When a full inhibitor layer of hexanethiol (bound by HexSH + OH* → C6H13S* + H2O) on amorphous HfO₂ surface with an OH density of 6.7 nm⁻² (1.19 nm² cell, 4.2 molecules per nm²) is calculated with r2SCAN+rVV10 (remark: one patch of a glass that a learned potential made; the full layer is unfavourable at 200 °C and 100 Pa), the slab highest occupied molecular orbital (HOMO) energy, E − E_vac is -5.34 eV and the E_CBM − E_vac of the slab is -1.97 eV.

When the etch step (*O)3Si(OH) + H2O(g) → (*O)2Si(OH)2 + *OH (H2O breaking the Si-O back bond, with a neighbouring group of the surface as the proton's relay) on OH-terminated amorphous SiO₂ (4.1 OH nm⁻²) (at the Si that starts bonded to O at 1.59, O at 1.62, O at 1.64 and O at 1.65 Å, whose 1.65 Å bond breaks, 1.45 nm² cell) is calculated with r2SCAN+rVV10 (remark: one patch of a glass that a learned potential made; one site of one small amorphous model; the surface is metastable, as it has a lower form), the slab valence band maximum (VBM) including surface states, relative to vacuum, before reaction is -8.14 eV, the lowest unoccupied orbital energy of the initial slab on the absolute vacuum scale is -1.94 eV and the transition-state shift in the cell's outward dipole moment, referenced to the surface before the step is -0.05 e Å.

We ran r2SCAN+rVV10 on the etch step (*Si)2(*SiH)SiH + NF2(g) → (*Si)2(*SiH)Si• + NHF2(g) (NF2• taking H) on Si(100)-(2×1), with one H on each dimer atom (1.18 nm² cell) (remark: its k-points omit Γ, so the gap may be too wide) and found that its slab valence band maximum (VBM) including surface states, relative to vacuum, before reaction is -5.25 eV, its lowest unoccupied orbital energy of the initial slab on the absolute vacuum scale is -3.56 eV and its E_HOMO of the reacted slab (E_vac = 0, any gas product removed) is -5.09 eV.

We ran r2SCAN+rVV10 on the reaction Al(CH3)3(g) → Al(CH3)2* + CH3* (dissociative adsorption; Al(CH3)2 goes to the Al rest atom and CH3 to the Al adatom) at an adatom and the nearest rest atom (bare Al and bare Al) on clean 2×2-reconstructed AlN(0001) with aluminum adatoms (1.00 nm² cell) (remark: its k-points omit Γ, so the gap may be too wide) and found that its highest occupied orbital energy E_HOMO of the unreacted slab (vacuum level at zero) is -4.51 eV and its position of the initial slab's lowest empty electronic state relative to E_vac is -3.00 eV.

We ran r2SCAN+rVV10 on the etch step (*N)2(*NH)GeF + HF(g) + H2O(g) → (*N)2GeF2···*NH2 + H2O(g) (HF adding across the Ge-N back bond (to *NH), with H2O as the proton's relay; Ge in place of the reacting Si atom) on β-Si3N4(0001) with 6.0 NH2 and 6.0 NH per nm² (1.50 nm² cell) and found that its E_HOMO of the reacted slab (E_vac = 0, any gas product removed) is -4.62 eV, its slab LUMO energy vs. vacuum after reaction, with any gas-phase product removed is -0.75 eV and its dipole moment change Δμz per cell (z pointing out of the surface, after minus before the step, any volatile product removed) is -0.10 e Å.

When the etch step (*Ge)2(*SiCl)GeCl + HCl(g) → (*Ge)(*SiCl)GeCl2 + *GeH (HCl breaking the Ge-Ge back bond) on Si0.5Ge0.5(100)-(2×1), with one Cl on each dimer atom (at the Ge that starts bonded to Cl at 2.16, Ge at 2.44, Ge at 2.45 and Si at 2.47 Å, whose 2.45 Å bond breaks, 1.22 nm² cell) is calculated with r2SCAN+rVV10 (remark: its k-points omit Γ, so the gap may be too wide; one random arrangement of the alloy), the slab valence band maximum (VBM) including surface states, relative to vacuum, before reaction is -6.31 eV and the lowest unoccupied orbital energy of the initial slab on the absolute vacuum scale is -4.82 eV.

We ran HSE06//r2SCAN+rVV10 on initially bare wurtzite ZnO (10-10) (6.0 nm⁻² O → S) (1.34 nm² cell) and found that its Ev of the slab relative to E_vac is -6.51 eV and its E_LUMO − E_vac of the slab is -4.45 eV.

We ran r2SCAN+rVV10 on the etch step (*C)3SiH + H2O(g) → (*C)3Si(OH) + H2(g) (H2O replacing H) on 4H-SiC(0001), with one H on each top Si atom (0.98 nm² cell) (remark: on the hexagonally stacked one of this polytype's two terraces) and found that its slab valence band maximum (VBM) including surface states, relative to vacuum, before reaction is -6.13 eV, its lowest unoccupied orbital energy of the initial slab on the absolute vacuum scale is -3.29 eV and its transition-state shift in the cell's outward dipole moment, referenced to the surface before the step is 0.22 e Å.

When an initially clean α-Al₂O₃(0001) slab in which 0.7 oxygen atoms per nm² have each been exchanged for 2 F (1.37 nm² cell) is calculated with HSE06//r2SCAN+rVV10, the Ev of the slab relative to E_vac is -7.81 eV and the E_LUMO − E_vac of the slab is -1.72 eV.

When the (111) surface of cubic bixbyite In₂O₃, initially clean, following adsorption of 0.6 HCl nm⁻² (1.78 nm² cell) is calculated with r2SCAN+rVV10, the Ev of the slab relative to E_vac is -6.47 eV and the E_LUMO − E_vac of the slab is -5.05 eV.